First-principles data

Crystal & Symmetry & Method & Result \\
\hline
HgAl2S4 & I-4 & HSE06, on r2SCAN's cells & HSE06 gap's slope with pressure 98.3 meV per GPa \\
Cu2ZnCl4 & I-4 & HSE06, on r2SCAN+rVV10's cells & HSE06 gap's slope with pressure 37.3 meV per GPa \\
CsRbTe & Pnma & HSE06, on r2SCAN's cells & HSE06 gap's slope with pressure 249.4 meV per GPa \\
CsCaSb & P4/nmm & HSE06, on r2SCAN's cells & HSE06 gap's slope with pressure 240.1 meV per GPa \\
Cs2PdI6 & Fm-3m & HSE06, on r2SCAN+rVV10's cells & HSE06 gap's slope with pressure -214.2 meV per GPa \\
Rb2AgIrBr6 & Fm-3m & HSE06, on r2SCAN+rVV10's cells & HSE06 gap's slope with pressure 2.2 meV per GPa \\
CsMgScSe3 & Cmcm & HSE06, on r2SCAN+rVV10's cells & HSE06 gap's slope with pressure -16.5 meV per GPa; slope of the HSE06 band gap with the logarithm of the volume 0.46 eV \\
Na3AlAs2 & Ibam & HSE06, on r2SCAN's cells & HSE06 gap's slope with pressure 175.0 meV per GPa \\
Cs2AuICl6 & C2/m & HSE06, on r2SCAN's cells & HSE06 gap's slope with pressure -49.3 meV per GPa \\
RbNaS & P4/nmm & HSE06, on r2SCAN+rVV10's cells & HSE06 gap's slope with pressure 160.3 meV per GPa \\